Simulation summary

## amorphous Ta2O5 with a surface OH density of 4.7 nm⁻², Cl atom (bonded to Ta of the surface; accepting an H bond from O) of reacted HCl (split into Cl (on Ta) and H (on O)), coverage 0.79 per nm²
PBEsol ΔSCF on r2SCAN+rVV10 geometries results
remark: its lab check passed, but had no case like this; one small patch, and a learned potential made the glass; the surface is metastable, as it has a lower form; other products may be lower
Cl 2p3/2 core ionization energy (relative to the vacuum level of the surface with no adsorbate, calibrated using one experimental peak): 202.92 eV

## Os (P63/mmc, #194), interstitial fluorine diffusion, at the highest saddle for diffusion in three dimensions, F next to 4 Os
r2SCAN results
q_Bader(F): -0.71 e
volume of the F atom's Bader basin: 6.3 Å3